We ran r²SCAN on HgIrF<sub>6</sub> (R-3, no. 148) and found that its effective mass of electrons along the crystallographic c axis is 17 mₑ.